formula; symmetry; case; theory; result
rock-salt ScS; Fm-3m; Hf substituting for Sc, 1 in 16; hybrid DFT (HSE06); density of states within about 0.4 eV of the Fermi level 0.445 states/eV per atom
Ag4Cd2Si2SeSTe6; P1; -; PET-OMAD-S (machine-learned potential); "shear modulus (Hill average) 14.34 GPa; Young's modulus (Hill average) 39.02 GPa; highest zone-centre vibration of the computed cell 473.6 cm⁻¹; energy of mixing from Ag2CdSiSTe3 and Ag2CdSiSeTe3 in the P1 structure -2.764 meV/atom; Poisson's ratio (Hill average) 0.360; longitudinal speed of sound in a polycrystal 3.378 km/s"